Calculated properties

crystal, space group, case, functional, remark, result
fcc Pr, Fm-3m, (331) surface, r²SCAN+rVV10, -, E_surf 1.04 J m⁻²
Sc₃AlC₄, Immm, -, "r²SCAN, harmonic", -, "lowest zone-center optical phonon frequency from r2SCAN (imaginary modes shown as negative) 237 cm^-1; r2SCAN wavenumber of the highest optical mode at Γ excluding the non-analytical term 1091 cm^-1; r2SCAN frequency of the softest cell-doubling mode (imaginary shown as negative) 136 cm^-1; wavenumber of the largest imaginary mode at the r²SCAN level (written as negative, 0 if absent) 0 cm^-1; maximum phonon wavenumber at the r2SCAN level 1091 cm^-1; ⟨ωph⟩ (r2SCAN) 419 cm^-1"
Au₃Cd₅, I4/mcm, element: Au, "PBEsol, harmonic", -, "lowest Γ-point optical phonon frequency (PBEsol, negative if imaginary) 24 cm^-1; PBEsol maximum zone-center phonon frequency without the nonanalytic term 227 cm^-1; lowest phonon frequency at cell-doubling q-points (PBEsol, negative if imaginary) 15 cm^-1; PBEsol minimum phonon frequency ω_min (negative if imaginary, otherwise set to 0) 0 cm^-1; maximum lattice vibrational frequency at the PBEsol level 227 cm^-1; ⟨ωph⟩ from PBEsol 91 cm^-1"
SrZn₂O₃, Cmc2₁, -, DFT-HSE06, without LO-TO splitting, highest phonon wavenumber at q = 0 (without LO–TO splitting) 569 cm^-1
CdZn4Se5, I-4, -, DFT-r2SCAN, -, volumetric mass density 5.36 g/cm³; energy above the convex hull of competing phases 5 meV/atom; cohesive energy (E_coh) 2.79 eV/atom
(1 0 1) Sr₂NbO₄ surface, I4/mmm, -, DFT-PBEsol, -, vacuum work function 2.49 eV
Nd₂Zn₁₅Ge₂, R3̄m, -, DFT-r2SCAN, -, shear modulus 49 GPa; modulus of elasticity in tension 123 GPa
AgCd₂AlSe₄, I4̄2m, -, DFT-HSE06, -, calculated band-gap energy 1.86 eV
ZrTaOs, Imma, -, DFT-r2SCAN, -, heat of formation -0.45 eV/atom
TaNi₇, I4/mmm, -, DFT-r2SCAN, -, mean atomic volume 11.3 A^3/atom
cobalt arsenide sulfide, Pmn2₁, -, DFT-r2SCAN, -, compression modulus 141 GPa
La₄Sn₂Sb, I4̄2d, -, DFT-r2SCAN, the magnetic order is undecided, largest atomic magnetic moment 0.08 μ_B; μ0M 0.04 T; abs((N_↑ − N_↓)/(N_↑ + N_↓)) at EF 29 %; energy gain of the FM state over the most stable alternative spin configuration 1 meV per magnetic atom